compound  space group  system  functional  result
tetragonal PtRh8  I4/mmm  (100)-oriented surface, 8.1 Å film  HSE12s  density of states within about 0.2 eV of the Fermi level 0.841 states/eV per atom
rhombohedral TiHf6N7  R-3  neutral point defect V_N (next to 6 Hf), 28-atom cell  r2SCAN  mean outward shift of the defect site's first shell of neighbours 0.015 Å; largest shift of a host atom 0.033 Å